DFT results

Calculations on one Mn atom on free-standing pristine monolayer 1H-WS2 (where it lands) with r2SCAN+rVV10 (remark: this method missed its lab check) yield a distance from the sheet's mid-plane of 3.24 Å.

With r2SCAN+rVV10, we obtain for one K atom on defect-free freestanding single-layer 1H-MoTe$_2$ (relaxed adsorption geometry) (remark: this method missed its lab check) a distance from the sheet's mid-plane of 4.50 Å.

With r2SCAN+rVV10, we obtain for one Ne atom on free-standing monolayer 1H-MoS2 with one Mo vacancy (in its physisorption well) a distance from the sheet's mid-plane of 4.50 Å, a lateral distance from the defect's centre of 0.03 Å, a Bader charge of Ne of -0.01 e, a shortest distance from the guest Ne to the sheet's S of 3.48 Å, a largest displacement of an atom of the sheet of 0.00 Å and a net spin moment of 0.00 μB.

With r2SCAN+rVV10, we obtain for one Zr atom on a perfect, vacancy-free 1T-TiS$_2$ ML sheet (freestanding) (relaxed adsorption geometry) (remark: this method missed its lab check) a distance from the sheet's mid-plane of 2.48 Å.

Calculations on single Ru atom on defective monolayer h-BN (free-standing, single B vacancy) (at the transition state for crossing the sheet) with r2SCAN+rVV10 yield a distance from the sheet's mid-plane of 0.05 Å, a Bader charge of Ru of 1.00 e, a Hirshfeld moment of Ru of 0.78 μB, a net spin moment of 1 μB, a shortest Ru-N distance of 1.82 Å and a deformation energy of the sheet of 0.88 eV.

With r2SCAN+rVV10, we obtain for Cu adatom on free-standing graphene with a H-passivated six-atom pore (one ring missing), one H on each of the 6 rim atoms (relaxed adsorption geometry) (remark: this method missed its lab check) a distance from the sheet's mid-plane of 1.95 Å.

With r2SCAN+rVV10, we obtain for one Mo atom on defect-free freestanding single-layer 1H-WS$_2$ (at the transition state for crossing the sheet) a distance from the sheet's mid-plane of 0.06 Å, a Bader charge of Mo of 1.00 e, a Hirshfeld moment of Mo of 0.00 μB, a net spin moment of 0 μB, a shortest Mo-S distance of 2.37 Å and a shortest Mo-W distance of 2.44 Å.

With r2SCAN+rVV10, we obtain for an isolated Bi atom on unsupported graphene with a carbon divacancy (at the transition state for crossing the sheet) a distance from the sheet's mid-plane of 0.00 Å, a Bader charge of Bi of 1.31 e, a Hirshfeld moment of Bi of 0.20 μB, a net spin moment of 1 μB, a shortest Bi-C distance of 2.08 Å and a deformation energy of the sheet of 3.93 eV.